Q: What does harmonic transition-state theory on RPBE//rev-vdW-DF2 give for MoO$_{2}$(C$_{2}$H$_{5}$)Br* → MoO$_{2}$Br* + C$_{2}$H$_{5}$* on Mo(110)?
A: The log₁₀ of the forward rate constant k$_{f}$ (s⁻¹) at 200 °C is 6.2, the log₁₀ of the forward rate constant k$_{f}$ (s⁻¹) at 300 °C is 7.4, the log₁₀ of the forward rate constant k$_{f}$ (s⁻¹) at 400 °C is 8.3 and the log10 of the backward rate constant in site⁻¹ s⁻¹ at 300 °C and unit coverages is 5.1.

Task: estimate the harmonic transition-state theory on RPBE//rev-vdW-DF2 result for the fragmentation of Ru(0001)-bound SiH$_{2}$OC(CF$_{3}$)(CHC(CF$_{3}$)(O)) into SiH$_{2}$ and hexafluoroacetylacetonate (hfac) adsorbates (hfac: hexafluoroacetylacetonate).
Answer: log₁₀ of the forward rate constant k$_{f}$ (s⁻¹) at 200 °C 8.6, log₁₀ of the forward rate constant k$_{f}$ (s⁻¹) at 300 °C 9.4, log₁₀ of the forward rate constant k$_{f}$ (s⁻¹) at 400 °C 10.0 and log10 of the backward rate constant in site⁻¹ s⁻¹ at 300 °C and unit coverages 8.4

Q: What does harmonic transition-state theory on optB88-vdW//rev-vdW-DF2 give for the reaction Rh(acac)(cod)* → Rh(CH3C(O)CHC(CH2)O)(cod)* + H* on Rh(111) precovered with 0.6 acac per nm² (1.57 nm² cell, acac: acetylacetonate, cod: 1,5-cyclooctadiene) (remark: the same calculation in rev-vdW-DF2 missed its lab check on clean surfaces' barriers; may be too fast, as any rise to the separated fragments isn't counted)?
A: The log₁₀ of the forward rate constant k$_{f}$ (s⁻¹) at 200 °C is 8.4, the log₁₀ of the forward rate constant k$_{f}$ (s⁻¹) at 300 °C is 9.1 and the log₁₀ of the forward rate constant k$_{f}$ (s⁻¹) at 400 °C is 9.7.

Task: estimate the harmonic transition-state theory on r2SCAN+rVV10//rev-vdW-DF2 result for the reaction Mo(N(CH3)2)(NH2)* → Mo(N(CH3)2)* + NH2* on Mo/N-terminated β-Mo2N(001) (remark: the same calculation in rev-vdW-DF2 missed its lab check on barriers).
Answer: log₁₀ of the forward rate constant k$_{f}$ (s⁻¹) at 200 °C 1.7, log₁₀ of the forward rate constant k$_{f}$ (s⁻¹) at 300 °C 3.7, log₁₀ of the forward rate constant k$_{f}$ (s⁻¹) at 400 °C 5.1 and log10 of the backward rate constant in site⁻¹ s⁻¹ at 300 °C and unit coverages 11.9